optPBE-vdW run on Co4FeMn5 (P4/mmm, No. 123) finished: calculated Eg = 0.00 eV
HSE06 run on SnNbS2Se2 (C2/m, No. 12) finished: calculated Eg = 0.00 eV
HSE06 run on Ti2La3N6, (101)-oriented slab, ~8 Å thick, indexed on the ordered crystal's axes finished: calculated Eg = 0.00 eV
r2SCAN run on GaAuGeSe4 (C2, No. 5) finished: calculated Eg = 1.05 eV
HSE06 run on NbTaSi, (110)-oriented slab, ~9 Å thick ({112} of the parent tetragonal lattice), outermost Ta replaced by Hf finished: calculated Eg = 0.00 eV
HSE12 run on AuRu4Sc5(101) surface (P4/mmm, No. 123), 9.4 Å thin film finished: calculated Eg = 0.00 eV
HSE06 run on LaY4Se5 (R-3m), (11-20) surface, 6.1 Å film finished: calculated Eg = 0.00 eV
HISS run on W6V5Ta, (001)-oriented slab, thickness ≈ 13 Å, indexed as {110} in the underlying cubic cell, Ti substituted for the outermost V finished: calculated Eg = 0.00 eV
HSE06 run on AgAuTiMg(110) surface (F-43m, No. 216), 4.6 Å thin film finished: calculated Eg = 0.00 eV
HSE12s run on Ir5Ta(100) surface (Cmmm, No. 65), 7.7 Å thin film finished: calculated Eg = 0.00 eV
HISS run on Mo6W(001) surface (I4/mmm, No. 139), 11.0 Å thin film finished: calculated Eg = 0.00 eV
HISS+SOC run on CsNaHgTe2 (I-4m2), (100) surface, 9.5 Å film finished: calculated Eg = 1.58 eV
r2SCAN run on PtTaS2Se2 (Cm, No. 8), free-standing 2D crystal, 3 ML finished: calculated Eg = 0.00 eV
HSE06 run on YCu4Al2 (I4/mmm) finished: calculated Eg = 0.00 eV
HSE03 run on Zn3AuCa(100) surface (I4mm, No. 107), 8.1 Å thin film finished: calculated Eg = 0.00 eV
HSEsol run on ordered Na0.5Li0.5In0.5Ga0.5S2 (I-4, No. 82) finished: calculated Eg = 3.64 eV